Computed values

Formula & Space group & System & Functional & Result \\
\hline
TiNb4Ge3 & I4/mcm & - & DFT-PBEsol & wavenumber of the lowest-lying optical phonon at the Brillouin zone centre (negative if imaginary) 86.14 1/cm \\
ZrNi3Ge2 & P63/mmc & Ti substituting for Zr, 1 in 6 & DFT-PBEsol & density of states N(E) averaged over approximately EF ± 0.4 eV 0.664 states/eV per atom \\